First-principles data

| formula | symmetry | system | method | remark | result |
|---|---|---|---|---|---|
| an extra Rh atom in amorphous Al3O3N | - | charge +2, Fermi level at mid-gap, mean over cells' lowest sites | r2SCAN | not checked against measurements; a learned potential made the glass | E_sol vs. bulk Rh 3.74 eV; solution energy with a gas-phase Rh atom as reference -1.67 eV |
| the reaction AlFI2* → AlI2* + F* on Al-terminated NiAl(100) | - | - | rev-vdW-DF2 | this method missed its lab check | activation barrier relative to the adsorbed reactant 0.45 eV; apparent activation barrier, referenced to the gas-phase reactant -2.54 eV |
| α-Ga₂O₃ (R-3c) with Ti/(Ti+Ga) = 3.12% (1.3×10²¹ cm⁻³) | - | neutral dopant array, unrelaxed cell (undoped r2SCAN lattice), site symmetry 1, SOC off | r2SCAN | not checked against measurements; another form is close in energy, and other methods may prefer it; dopant states pin the Fermi level, so the carrier count is an estimate | host-core-aligned shift of the valence band maximum (VBM) with doping -0.021 eV; unfolded weight at the valence band edge Ev 97 %; fraction of the valence band edge state on titanium 0.2 %; Ev(minority spin) − Ev(majority spin) 0.003 eV; doping-induced conduction band edge shift (aligned at the host cores) 0.100 eV; conduction-band-edge spectral weight after doping 97 % |
| interstitial hydrogen impurity just beneath the (10-11) face of ruthenium | - | hydrogen overlayer of 15.1 atoms/nm² (10 per cell), most loosely bound atom at its most stable interstitial site within a depth of 2.15 Å, others left adsorbed | rev-vdW-DF2 | - | lowest of the three vibrational frequencies of H (host atoms fixed) 926 cm^-1; vibrational wavenumber of H in the frozen host (intermediate mode of three) 998 cm^-1; ν_max(H) (highest of 3 modes, fixed host) 1075 cm^-1 |
| Mo | Im-3m | ordered substitutional alloy with Sc occupying 1/16 of the Mo sites, charge-neutral Mo₁₅Sc cell with Pm-3m symmetry, uniaxial tensile loading along [100], all other stress components relaxed to zero | r2SCAN | - | interatomic distance for the most elongated Mo–Mo neighbor pair under 0% tensile strain 3.203 Å; interatomic distance for the most elongated Mo–Mo neighbor pair under 1% tensile strain 3.239 Å; interatomic distance for the most elongated Mo–Mo neighbor pair under 2.5% tensile strain 3.292 Å; interatomic distance for the most elongated Mo–Mo neighbor pair under 5% tensile strain 3.382 Å; interatomic distance for the most elongated Mo–Mo neighbor pair under 7.5% tensile strain 3.475 Å; interatomic distance for the most elongated Mo–Mo neighbor pair under 10% tensile strain 3.568 Å |
| NF₃/GaAs(110) adsorption system with a bare substrate | - | undissociated, 0.74 molecules/nm² | r2SCAN+rVV10 | at best metastable, as a reacted form is lower in r2SCAN+rVV10 | adsorbate net charge from Bader analysis -0.03 e; vacuum-level change caused by the adsorbate -0.11 eV |
| low-density a-SiO₂ | - | reaction Si-O + HCl → Si-Cl + H-O of one molecule with one Si-O bond, attack on Si bonded to 4 O, cleaving one typical 1.62 Å bond to O that bridges 2 Si at 129° | r2SCAN+rVV10 | this method missed its lab check on reaction energies; the glass is a bond-switching model | ΔGr (T = 25 °C, pi = 1 bar for every gas) 1.53 eV; ΔGr (T = 400 °C, pi = 1 bar for every gas) 2.08 eV; ΔGr (T = 900 °C, pi = 1 bar for every gas) 2.78 eV |
| ferroelectric orthorhombic HfO₂ | - | Hᵢ-N_{O} associate, charge -1, spin 1/2, on the O site with 3 Hf at a mean 2.10 Å, about C1 symmetry, nucleus: Hf with 7 O at 2.06 to 2.26 Å, with the most spin | HSE06 | hardly checked against measurements for such a metal; this charge is never the stable one; the electron may be partly the host's own; the orbital term is left out, and may be large; the isotropic part lacks core polarization | ¹⁷⁷Hf Fermi contact hyperfine interaction -4.68 MHz; ¹⁷⁷Hf anisotropic hyperfine parameter b (A∥ = a + 2b) 9.27 MHz |
| regular Si-Si bond with added H and OH near the interface of SiO2 on Si0.5Ge0.5(001) strained to Si | - | within Si₀.₅Ge₀.₅, 1.6 Å from interface no. 1 | HSE06 | one site in one model; its rebonding leaves an atom further out short of a bond; its depth differs with its charge | net spin moment of the cell at charge +1 1 μB; largest Hirshfeld atomic magnetic moment, on Ge, in charge state +1 0.52 μB |
| GB diffusion of F in fcc Rh, Σ9 (114)[1-10] symmetric tilt boundary | - | - | r2SCAN | this method missed its lab check | Q ∥ [1-10] (incl. any defect formation) 0.99 eV; Q ∥ [22-1] (incl. any defect formation) 2.19 eV; activation energy in the easiest direction minus the bulk value -1.47 eV; effective boundary activation energy with segregation, Qgb + E_seg, minus the bulk activation energy (lowest-Q direction) -2.33 eV |
| Si self-diffusion along the Σ11 (113)[1-10] symmetric tilt grain boundary in diamond-cubic Si | - | charge state 0 | r2SCAN | not checked against measurements | Si self-interstitial formation energy 2.51 eV |
| α-quartz GeO₂ | - | Hᵢ-Y_{Ge} associate, charge 0, C1 symmetry, local vibrational mode: the highest of 4, mainly a stretch of O-H | PBEsol at r2SCAN's lattice | - | harmonic frequency calculated in the 72-atom host supercell with one k-point 3069 cm^-1 |
| La-doped antipolar orthorhombic Pbca HfO₂ with 6.25% La on the cation sites and 1.56% charge-compensating O vacancies on the O sites | - | εxx = εyy = -2% referred to the polar phase's (111) plane, this phase's own lowest-energy orientation, one SQS realization, Hf₃₀La₂O₆₃ | LDA | not checked against measurements | ΔE relative to the polar Pca2_1 film -7.8 meV per formula unit |
| reaction Ir(C2H4)2(acac)* → Ir(CH3C(O)CC(CH3)O)(C2H4)2* + H* on Ir(111) precovered with 11.2 Al per nm² | - | 1.61 nm² cell, acac: acetylacetonate | rev-vdW-DF2 | the barrier may be too high, as the path starts above the reactants' lowest state; the surface itself rearranges; the search may have missed a lower arrangement of the layer | C-H bond length in the transition state (breaking bond) 1.72 Å; transition-state imaginary-mode wavenumber with immobile slab atoms, sign dropped 809 cm^-1; net adsorbate charge at the transition state from Bader analysis -4.41 e; ZPE difference between transition state and initial state -0.21 eV |
| Al | Fm-3m | interstitial He at the 1/2⟨110⟩ edge dislocation, Burgers vector 1/2⟨110⟩, line along ⟨112⟩, glide plane (111), one defect per 9.8 Å of line | PBEsol | - | distance between He and its closest neighboring atom in the bulk 2.22 Å; Löwdin atomic charge on He (bulk) 0.14 e |
| aqueous oxidation of the Si-H bond of Si-H at a corner of a ten-atom cage cut from silicon and capped with H, as on a (111) face (a cluster model of silicon) by H2O2 with HCl | - | 3 additional explicit water molecules, 1 M preassociated etchant, single-step oxidation | r2SCAN-D4/SMD//B3LYP-D4 | this method missed its lab check | ΔG of the reactant complex vs. separated reactants (25 °C) 35.0 kJ mol⁻¹; free energy barrier from the separated reactants at 25 °C for forming Si–O and H–O bonds and breaking Si–H and O–O bonds with transfer of 2 H 81.0 kJ mol⁻¹; ΔGPC relative to isolated reactants (T = 25 °C) -392.5 kJ mol⁻¹ |